Pd7Ni5 (C2/m) was studied in MACE-MPA-0 (machine-learned potential) (remark: without LO-TO splitting), where its highest optical phonon frequency at Γ equals 235 cm⁻¹.

PtTa8 (#139) was studied in PET-OMat-S (machine-learned potential) (remark: without LO-TO splitting), where its highest optical phonon frequency at Γ equals 170 cm⁻¹.

Fe3Ga2Nb (#164) was studied in GGA-PBEsol (remark: without LO-TO splitting), where its highest optical phonon frequency at Γ equals 291 cm⁻¹.

Within MACE-MPA-0 (machine-learned potential), Mn2TiV6 (#12) (remark: without LO-TO splitting) is found to have a highest optical phonon frequency at Γ of 283 cm⁻¹.